Simulation summary

## gallium nitride, manganese-arsenic pair (Mn_Ga–As_N), charge 0, spin 2, about C3v symmetry, nucleus: Ga with 3 N at 1.93 to 1.94 Å and 1 As at 2.30 Å, 3.86 Å from the atom with the most spin, mean of 3 alike
r2SCAN on HSE06 geometries results
quadrupole coupling eQVzz/h of ⁶⁹Ga: 7.62 MHz
net spin on the atom (in its Voronoi cell): 0.006 electrons

## beta-gallium oxide (space group C2/m), molybdenum atom occupying a gallium lattice site (Mo_Ga), charge 0, spin 3/2, on the Ga site with 6 O at a mean 2.00 Å, about Cs symmetry, nucleus: Ga with 6 O at 1.93 to 2.08 Å, 3.09 Å from the atom with the most spin, mean of 2 alike
PBEsol on HSE06 geometries results
quadrupole coupling eQVzz/h of ⁶⁹Ga: -6.34 MHz
net spin on the atom (in its Voronoi cell): 0.013 electrons